trigonal Ga₂AlPSb₂ [No. 156], +0.75% uniaxial strain along [1-100] by DFT-r2SCAN → ⟨ε⊥⟩ -0.171 %
TaMnIrAl [F-43m], +0.75% uniaxial strain along [111] by LAK → strain energy Es 0.891 meV atom⁻¹, applied uniaxial stress (σ > 0 for tension) 2.719 GPa
tetragonal BeAg₂TiS₄ [No. 121] by TASK (remark: doubtful: the run may have ended in a false, metastable or unconverged electronic or spin state) → calculated lowest direct band-gap energy E_dir 1.749 eV
monoclinic Ba₂SrPbTe₂S₂ [No. 10] by M11 → calculated bandgap energy 7.1 eV
rhombohedral cesium hexabromotungstate(V) [No. 166] by SevenNet-l3i5 (machine-learned potential) (remark: without LO-TO splitting) → top zone-centre optical mode 211 cm-1
cubic Cs₂NaCdF₆ [No. 225], +3.6% biaxial strain in the (001) plane by DFT-r2SCAN → frequency of the lowest Γ-point optical mode (negative values denote imaginary frequencies) 63.12 cm-1
Ag5InF8 [C2/m] by PET-MAD-S 1.6 (machine-learned potential) (remark: without LO-TO splitting) → top zone-centre optical mode 464 cm-1
YNiCuZn [R3m] by PET-OMat-S (machine-learned potential) → elastic stiffness coefficient c44 25.79 GPa, Hill-averaged Poisson ratio 0.322, longitudinal sound velocity vl (polycrystalline) 4.278 km/s, transverse wave speed cT in a polycrystalline solid 2.190 km/s, Debye temperature derived from elastic moduli 283.6 K